Calculations on GeS3SeSn (No. 6) with optB88-vdW yield an enthalpy of mixing ΔH_mix from the P2/m end members SnGeSe4 and SnGeS4 of 4.064 meV atom⁻¹.